Calculated properties

| formula | symmetry | system | method | specific surface energy [J/m2] |
|---|---|---|---|---|
| Bi2O2Se | I4/mmm | (101) surface, 3.7 Å film | SevenNet-l3i5 (machine-learned potential) | 0.32 |
| gamma-TiAl | P4/mmm | (101) surface, 4.6 Å film | MEAM (force field) | 1.36 |